First-principles data

## (010)-oriented β-Ga₂O₃ with a hydroxylated surface (terminal OH: 5.8 × 10¹⁴ cm⁻², bridging OH: 5.8 × 10¹⁴ cm⁻²), surface O atom (bonded to H and Ga, and to Zr of the adsorbate; accepting an H bond from O; 0.6 Å below the adsorbate-free surface's top heavy atom) beside the adsorbed product of the step O-H* + Zr(NMe2)4 → O-Zr(NMe2)3* + HNMe2, coverage 0.73 per nm²
PBEsol ΔSCF on r2SCAN+rVV10 geometries results
remark: its lab check passed, but had no case like this; the product may have lower forms
O 1s BE (vs. E_vac of the adsorbate-free surface, one-point calibration to experiment): 536.33 eV
ΔEB(O 1s) relative to the substrate line: 0.56 eV

## ferroelectric orthorhombic hafnia, silicon–silicon complex (Si_Hf–Si_Hf), charge +1, spin 1/2, about C1 symmetry, nucleus: O with 1 Si at 1.65 Å and 2 Hf at 2.17 to 2.31 Å, 2.53 Å from the atom with the most spin
DD-PBE0 on HSE06 geometries results
remark: a lower, rearranged state exists; the electron may be partly the host's own
a_iso(¹⁷O): -16.9 MHz
¹⁷O dipolar hyperfine coupling T (A∥ = a_iso + 2T): -11.7 MHz
CQ(¹⁷O): -4.41 MHz
∫(ρ↑ − ρ↓) dV over the atom's Voronoi cell: 0.066 electrons

## cubic rhodium metal (Fm3̄m, no. 225), decohesion at a (111) layer of lanthanum atoms substituting for rhodium, 4.0 La per nm² or 1 per 4 primitive cells of the plane, neutral cell, cut between atomic planes 2.19 Å apart
r2SCAN+rVV10 on r2SCAN geometries results
remark: not checked against measurements; r2SCAN probably overstates the clean faces' magnetism
change in rigid work of separation per La atom relative to the pure crystal: -1.69 eV
critical stress σc for rigid cleavage, estimated at the r²SCAN peak-stress opening: 26.6 GPa
peak traction change Δσ_max/σ_max,0 relative to the pure crystal (estimated at the r²SCAN peak opening): -28.3 %

## gas-phase dissociative electron attachment e⁻ + CrCpF → CrCp⁻ + F
r2SCAN-D4//ωB97X-D3(BJ) results
remark: not checked against measurements
Eth (thermochemical, 0 K): 4.62 eV

## dimerized (100) face of Si₀.₅Ge₀.₅, each dimer carrying OH on its silicon atom and H on its germanium atom, with the OH groups zigzagging from side to side along the row, F atom (in F6Mo; bonded to Mo, and to Si of the surface) of reacted MoF6 (split into F5Mo (on Ge) and F (on Si)), coverage 0.82 per nm²
PBEsol ΔSCF on r2SCAN+rVV10 geometries results
remark: not checked against measurements; one random arrangement of the alloy; other products may be lower
ΔBE(F 1s) vs. F bonded to Mo in MoF₆(g): -2.69 eV

## cubic Mg₃CdTe₄ (P4̄3m, no. 215), substitutional nickel impurity at the cadmium site, an ordered alloy
r2SCAN+rVV10 results
no. of unpaired e⁻ (charge +1): 3
no. of unpaired e⁻ (charge 0): 2
no. of unpaired e⁻ (charge -1): 1
Ni site-projected magnetic moment inside the PAW augmentation sphere, defect charge +1: 1.39 Bohr magnetons
Ni site-projected magnetic moment inside the PAW augmentation sphere, defect charge 0: 1.40 Bohr magnetons
Ni site-projected magnetic moment inside the PAW augmentation sphere, defect charge -1: 0.90 Bohr magnetons

## W substituting for Ti at the coincidence interface of C54 TiSi₂(001) with two sheets of graphene, substituting on the most compressed Ti site, one solute atom per 0.59 nm², matched at 1:4 surface cells, rotated by 0.1°, graphene strained by -2.8% and -3.4%, with a the shortest axis and c the longest
r2SCAN+rVV10 results
remark: not checked against measurements; an idealized interface, with no sites tried inside the graphene
E_seg relative to a substitutional site in bulk TiSi₂ (negative if bound): 0.18 eV

## tetragonal zirconium silicate (I4₁/amd, no. 141), substitutional yttrium impurity at the zirconium site, net spin 2 μB at charge +1 and 1 μB at charge 0
DD-r2SCAN results
remark: from an extrapolated curve; such values missed their lab check
Franck–Condon shift dFC in charge state +1, from the geometry of charge state 0: 1.21 eV
HR factor, q = +1, starting at the q = 0 geometry: 28

## the reaction Si2H6* → SiH3SiH2* + H* on Ru(10-15) precovered with 8.9 O per nm², 1.35 nm² cell
harmonic transition-state theory on rev-vdW-DF2 results
remark: this method missed its lab check on clean surfaces' barriers; it may split as it lands; the search may have missed a lower arrangement of the layer; the barrier may be too low, as DFT didn't follow the whole path
log10 k_fwd (s⁻¹) at 200 °C: 12.8
log10 k_fwd (s⁻¹) at 300 °C: 12.9
log10 k_fwd (s⁻¹) at 400 °C: 13.0

## gaseous IrH2F, name: fluorodihydridoiridium
binary-encounter-Bethe (BEB) theory on G0W0 levels//ωB97X-D3(BJ) results
remark: not checked against measurements
70 eV total electron ionisation (EI) cross-section: 8.77 Å²
100 eV total electron ionisation (EI) cross-section: 8.71 Å²
200 eV total electron ionisation (EI) cross-section: 7.22 Å²
500 eV total electron ionisation (EI) cross-section: 4.43 Å²
1000 eV total electron ionisation (EI) cross-section: 2.73 Å²

## a-In-Zn-O (cation ratio In:Zn = 1:2), Zn atom (bonded to 3 O; to 4 O without the defect; 2.22 Å from the defect) at interstitial H (charge -1; as a hydroxyl; nearest metals Zn at 2.2 Å, Zn at 2.4 Å, Zn at 2.5 Å, Zn at 2.5 Å and Zn at 2.6 Å)
LAK on r2SCAN geometries results
remark: such values missed their lab check; a learned potential made the glass; it may ionize in a larger cell; metals trap two of the electrons, and in HSE06 such forms are almost never as stable as charge +1; includes a lasting rearrangement of the glass
⁶⁷Zn NMR quadrupolar coupling parameter C_Q: 47.3 MHz

## bare W(110), Cl atom (bonded to 3 W of the surface; one of 4 alike) of reacted SnCl4 (split into Sn (on W) and 4 × Cl (on W)), coverage 0.88 per nm²
r2SCAN ΔSCF on r2SCAN+rVV10 geometries results
remark: not checked against measurements; other products may be lower
Cl 2p3/2 BE shift (after adding the work function of the surface without adsorbates, reference: Cl attached to Sn in SnCl₄ vapor): -1.79 eV
Cl 2p3/2 BE shift, initial-state part (adsorbate-free surface WF added, reference: Cl bonded to Sn in gas-phase SnCl₄): 1.03 eV
Cl 2p3/2 BE shift due to final-state effects, referenced to Cl bound to Sn in SnCl₄ vapor (WF of the adsorbate-free surface added to the BE): -2.82 eV

## diamond-cubic Ge (Fd-3m), As on Ge's site next to Bi on Ge's site, net spin 1 μB at charge +1 and 0 μB at charge 0
r2SCAN results
remark: one charge is never the lowest (negative U); it has rearranged away from the named sites; one vibration describes it poorly; from an extrapolated curve; such values missed their lab check
HR factor, q = +1, starting at the q = 0 geometry: 54
HR factor, q = 0, starting at the q = +1 geometry: 51

## rutile tin dioxide, substitutional gold impurity at the tin site, net spin 0 μB at charge +1 and 1 μB at charge 0
r2SCAN results
remark: this method missed its lab check
E(0/+1) - E_VBM: 1.16 eV
E_CBM - E(0/+1): 0.62 eV

## a-Ga-Zn-O (cation ratio Ga:Zn = 1:5), Ga atom (bonded to 5 O; 3.64 Å from the defect) at interstitial H (charge -1; as H on metal; nearest metals Zn at 1.8 Å, Zn at 1.8 Å, Zn at 2.6 Å, Zn at 2.8 Å and Zn at 2.8 Å)
r2SCAN results
remark: not checked against measurements; a learned potential made the glass; usually not the lowest form at this charge; without the cell's charged background, about 0.2 eV higher per unit of positive charge; with the core hole its sign may differ
initial-state ΔBE(Ga 1s) vs. the Ga mean in the defect-free film: 0.06 eV
Ga 1s binding energy shift without final-state effects, relative to the same atom in the absence of the defect: -0.09 eV

## hexagonal tantalum nitride (P6̄2m, no. 189), molybdenum diffusing by the vacancy mechanism, on Ta's site, paired with a vacancy of Ta
optB86b-vdW on r2SCAN geometries results
remark: the same calculation in r2SCAN missed its lab check; may not be converged with the cell's size
activation energy of diffusion at a fixed vacancy concentration: 3.92 eV

## Hf₀.₅Zr₀.₅O₂/SiO₂ gate stack on Si(001), Si atom (bonded to 3 O at 1.62 to 1.66 Å and 1 Si at 2.49 Å; 1.5 Å from the defect's centre; 0.5 Å into the amorphous SiO2 from the SiO2/Hf0.5Zr0.5O2 interface nearest the channel's lower face) at an O vacancy (charge 0; 1.7 Å into the amorphous SiO2 from the SiO2/Hf0.5Zr0.5O2 interface nearest the channel's lower face) in a stack
r2SCAN ΔSCF on HSE06 geometries results
remark: atoms' shifts narrowly missed their lab check; one small model of the interface; a final state kept from drawing electrons into an empty level; the frozen core made Si's shifts 12% too large in test molecules
change in the same atom's Si 2p binding energy on introducing the defect: -0.82 eV

## a-In-Zn-O (cation ratio In:Zn = 1:1), mean spectrum of 8 random O atoms, defect-free, quenched sample 6, 1 eV broadening, energy scale calibrated to ZnO's measured peak
LAK with a full core hole on r2SCAN geometries results
remark: such values missed their lab check; a learned potential made the glass
O K-edge absorption onset at a cross section of 0.25 Mb: 531.71 eV
centre of gravity of the oxygen K-edge X-ray absorption spectrum over 528–548 eV: 538.34 eV
oxygen K-shell absorption peak energy Ep (only peak): 533.9 eV

## a-Ga-Zn-O (cation ratio Ga:Zn = 1:1), O atom (of a hydroxyl; neighbours Ga at 1.83 Å (which has 4 O), Ga at 1.92 Å (5 O); H at 1.013 Å; 1.01 Å from the defect) at interstitial H (charge +1; as a hydroxyl; nearest metals Zn at 2.5 Å, Ga at 2.5 Å, Ga at 2.5 Å, Ga at 2.6 Å and Zn at 2.8 Å)
LAK on r2SCAN geometries results
remark: such values missed their lab check; a learned potential made the glass; includes a lasting rearrangement of the glass
¹⁷O QCC (C_Q): 7.13 MHz
EFG asymmetry parameter η: 0.44

## amorphous 4:1:1 indium-gallium-zinc oxide, In atom (bonded to 6 O; 2.59 Å from the defect) at interstitial H (charge -1; as a hydroxyl; nearest metals In at 2.6 Å, In at 2.6 Å, In at 2.7 Å, Ga at 3.1 Å and In at 3.1 Å)
r2SCAN results
remark: not checked against measurements; a learned potential made the glass; metals trap two of the electrons, and in HSE06 such forms are almost never as stable as charge +1; includes a lasting rearrangement of the glass; without the cell's charged background, about 0.2 eV higher per unit of positive charge; with the core hole its sign may differ
initial-state ΔBE(In 1s) vs. the In mean in the defect-free film: -0.17 eV
In 1s binding energy shift without final-state effects, relative to the same atom in the absence of the defect: 0.39 eV

## short-circuited WN/wz-Ga₀.₆₇Sc₀.₃₃N/WN heterostructure (W-terminated electrodes, all layers (0001)-oriented), 8 cation planes thick, ordered alloy with zigzag chains of the rarer cation, NiAs-type WN strained to fit the film, single domain
PBEsol with a finer k-mesh on r2SCAN+rVV10 geometries results
remark: the same calculation in HSE06 missed its lab check; an interface reacted
electron Schottky barrier height with polarization pointing away from the interface: 0.89 eV
electron Schottky barrier height with polarization pointing toward the interface: 0.89 eV
φBp at the interface where P points from the electrode into the film: 2.12 eV
hole barrier Φh at the interface with positive bound polarization charge: 2.12 eV

## aqueous-phase oxidation of GaCl₂(H₂O)-NH₂ (a model cluster for GaN) with Br₂ at the Ga-N bond, 3 further explicit waters, etchant at 1 mol/L, multistep oxidation
ωB97M-V/SMD//B3LYP-D4 results
remark: this method missed its lab check; the change with temperature is unreliable; a lower path may exist; rough, as its top isn't a saddle; the metal has fewer neighbors than in many solids, so may react far more easily than its film; the metal may hold too few waters; ωB97M-V's barriers on metals are below measured ones
Gibbs free energy barrier at 80 °C (largest rise from the reactants or any preceding minimum): 97.1 kJ/mol
log10 k (Eyring, per bond, k in s⁻¹, 80 °C, 1 M etchant): -1.5

## a-In-Ga-O (cation ratio In:Ga = 1:5), O atom (neighbours Ga at 1.94 Å (which has 5 O), Ga at 1.95 Å (5 O), In at 2.19 Å (6 O), In at 2.41 Å (5 O)), defect-free, quenched sample 1, 1 eV broadening, energy scale calibrated to ZnO's measured peak
r2SCAN with a full core hole results
remark: not checked against measurements; a learned potential made the glass
O K-edge absorption cross section at the 1st of 3 peaks: 1.23 Mb
σ_abs at O K-edge peak 2 of 3: 0.62 Mb
photoabsorption cross-section σ at the 3rd of 3 O K-edge peaks: 0.92 Mb

## the aqueous cleavage of the Ge-Ge bond of Ge(OGeH3)3-GeH3 (a cluster model of germanium under its native oxide) by F⁻, 3 further explicit waters, etchant at 1 mol/L, associative path
PBE0-D3(BJ)/SMD//B3LYP-D4 results
remark: this method missed its lab check; no saddle was found, so a constrained structure stands in for it
ΔG(separated reactants → TS2) for Ge–Ge bond cleavage at 25 °C: 140.4 kJ/mol